Simulation summary

[r²SCAN+rVV10] Cu₂CdSnTeSe₃ (space group Cm, monoclinic), (20-1)-oriented surface, terminated by Cu₂TeSe over Sn: work function = 5.45 eV
[r²SCAN+rVV10] La3Se4 (space group I-43d), (100) surface, ending in 2 Se over 2 La: work function = 3.00 eV
[r2SCAN] HoCu4In (space group F-43m), (100) surface, ending in half a plane of Ho over 2 Cu: work function = 3.11 eV
[r2SCAN] spinel NiRh₂S₄, (110)-oriented surface, terminated by Rh₀.₂₅S₀.₅ (out of RhS₂) over NiRhS₂: work function = 5.37 eV
[r2SCAN] trinickel boride (Ni₃B) (space group Pnma, orthorhombic), (010)-oriented surface, terminated by Ni over NiB: work function = 4.29 eV
[r2SCAN] hcp Hf (space group P63/mmc), (10-11) surface, ending in Hf over Hf: work function = 3.94 eV [experiment: Hf (P63/mmc): work function 3.9 eV (commercially pure, 0.2-3% Zr)]
[r2SCAN] SrAgAs (space group P6₃/mmc, hexagonal), (10-12)-oriented surface, terminated by AgAs over 2 Sr: work function = 3.21 eV
[r2SCAN] ScCrPd₆ (space group P4/mmm, tetragonal), (100)-oriented surface, terminated by 4 Pd over ScCrPd₂: work function = 4.78 eV